First-principles data

1. Hg3CdSTe3 (space group Amm2, orthorhombic), As dopant on a S site, 1 in 4: SOGGA11 calculated largest gap near EF 0.385 eV, calculated highest occupied to lowest unoccupied eigenvalue gap 0.000 eV
2. PbAg2GeS4 (space group Ama2, orthorhombic), neutral Ge-on-Pb antisite defect, 32-atom cell, from the pure elements: HSE06 (remark: doubtful: it includes the strain energy of another functional's geometry) formation energy 1.09 eV
3. Ba2Au2Sn (space group Immm), (100) surface, 7.1 Å film: HSEsol calculated Eg 0.00 eV
4. PuPt2 (space group Fd-3m), Ti substituting for Pu, 1 in 8: LDA DOS near EF (about ±0.4 eV) 2.111 states/eV per atom, spin polarisation near the Fermi level 75.41 %, total magnetization of the cell 36.55 μB, maximum local spin moment 4.905 μB
5. rubidium silver bismuth chloride(100) slab (space group I4/m, tetragonal), 11.0 Å film: SG4 (remark: doubtful: it includes the strain energy of another functional's geometry) E_surf 0.16 J/m²
6. MgN6 (space group Fddd): PBEsol (remark: doubtful: it relaxed to a cell whose proportions differ from the given one's by over 8%) mean atomic volume 17.6 Å³ per atom
7. VTaGe (space group Imma, orthorhombic): r2SCAN mean atomic volume 15.0 Å³ per atom
8. LuLa3BeS7 (space group P6_3, hexagonal), Sb dopant on a S site (site 1 of 3), 1 in 14: HSE06 calculated largest gap near EF 0.979 eV, calculated highest occupied to lowest unoccupied eigenvalue gap 0.000 eV, total magnetization of the cell 1 μB, maximum local spin moment 0.471 μB
9. SnZn2Ag2(100) slab (space group P4/mbm, tetragonal), 7.8 Å film: HSE06 calculated Eg 0.00 eV
10. 1T-hafnium(IV) sulfide, 2D sheet, 3 layers: MS2 IP 6.65 eV
11. Fe8Al (space group I4/mmm): r2SCAN lattice parameter a 8.533 angstrom, lattice parameter c 2.952 angstrom
12. Cu2NiTi(010) slab (space group P2_1/m, monoclinic), 7.5 Å film: MS0 electron work function 4.07 eV
13. Ru6NbTa2Ti3 (space group I4mm, tetragonal), neutral Ti-on-Ru antisite defect (site 2 of 3), 24-atom cell, from the pure elements: r2SCAN formation energy 0.10 eV
14. Pd5PtY2 (space group Pbam, orthorhombic), neutral Pt-on-Y antisite defect, 32-atom cell, from the pure elements: SevenNet-0 (machine-learned potential) formation energy 3.41 eV
15. CuCa4 (space group Pm-3m, cubic), neutral O interstitial defect, 40-atom cell, Cu-rich: r2SCAN (remark: doubtful) formation energy -5.52 eV
16. AgIr2Mg3(110) slab (space group P4/mmm, tetragonal), 4.5 Å film: MS-PBEl (remark: doubtful) DOS near EF (about ±0.2 eV) 0.894 states/eV per atom
17. NbRh (space group Pmma), Ti substituting for Nb (site 2 of 2), 1 in 12: r2SCAN+SOC (remark: doubtful: it includes the strain energy of another functional's geometry) substitution energy -0.69 eV
18. molybdenum trichloride oxide (space group C2, monoclinic), P dopant on an O site, 1 in 6: r2SCAN+rVV10 lattice parameter a 12.02 angstrom, b-axis lattice constant 4.193 angstrom, lattice parameter c 10.45 angstrom, mean dopant–nearest-neighbour distance 2.079 angstrom, relative change in volume per atom 4.145 %
19. Pd7Pt5 (space group Cm, monoclinic), Cu dopant on a Pd site (site 4 of 7), 1 in 21: PET-OMat-S (machine-learned potential) substitution energy -0.24 eV
20. InSc6N7 (space group R-3, rhombohedral), neutral O interstitial defect, 28-atom cell: HSE06 calculated largest gap near EF 2.192 eV, calculated highest occupied to lowest unoccupied eigenvalue gap 2.192 eV
21. AlSb (space group P42/mnm), neutral Al vacancy, 32-atom cell, Al-rich: mBEEF (remark: doubtful: it includes the strain energy of another functional's geometry) formation energy 3.28 eV
22. CrZrB (space group P4/nmm, tetragonal), neutral B self-interstitial, 24-atom cell, from the pure elements: HSE06 (remark: doubtful: it includes the strain energy of another functional's geometry) formation energy 0.86 eV
23. CuCo4Sc5(110) slab (space group P4/mmm, tetragonal), 4.3 Å film: HSE06 calculated Eg 0.00 eV
24. Sc5MgN6 (space group C2/m, monoclinic): PBEsol formation enthalpy -1.77 eV atom⁻¹